First-principles data

With DFT-PBEsol, we obtain for a (100)-oriented surface of tetragonal Bi$_2$OSe$_2$ (P4/nmm) (8.1 Å film) a mean distance to the closest neighbouring atom of 2.469 angstrom, a separation of the film's two opposite outermost atomic planes of 6.560 angstrom and a minimum distance between any two atoms of 2.122 angstrom.

With DFT-PBEsol, we obtain for a (110)-oriented surface of rocksalt indium mononitride (Fm$\bar{3}$m) (9.9 Å film) a mean distance to the closest neighbouring atom of 2.242 angstrom, a separation of the film's two opposite outermost atomic planes of 8.133 angstrom and a minimum distance between any two atoms of 2.187 angstrom.

Calculations on a (111)-oriented surface of cubic HgPt$_3$ (Pm$\bar{3}$m) (6.9 Å film) with DFT (r2SCAN) yield a mean distance to the closest neighbouring atom of 2.792 angstrom, a separation of the film's two opposite outermost atomic planes of 5.379 angstrom and a minimum distance between any two atoms of 2.770 angstrom.

With DFT-PBE, we obtain for the (100) surface of In2AlP2As (Imm2) (8.3 Å film) a mean distance to the closest neighbouring atom of 2.449 angstrom, a separation of the film's two opposite outermost atomic planes of 6.808 angstrom and a minimum distance between any two atoms of 2.337 angstrom.